Simulation summary

When the (110) surface plane of Ga4Al12SiAs15 in #217 is calculated with DFT (r2SCAN) (remark: on the Ga2Al2SiAs3 side of (110), with the saddle 0.59 eV below the gas), the r²SCAN barrier height Eb for dissociative chemisorption of gaseous NH3 is 0.00 eV. We ran DFT (r2SCAN) on NiIrSi4 in #141 and found that its mass density is 7.14 g/cm³, its energy relative to competing phases is -4 meV per atom, its cohesive energy is 5.55 eV atom⁻¹ and its density of states at the Fermi level is 0.19 per eV per atom. We ran DFT (r2SCAN) on SrBiCuS3 in #62 and found that its incompressibility is 52 GPa. We ran DFT (r2SCAN) on TiCoGe in #62 and found that its mean atomic volume is 14 Å³/atom.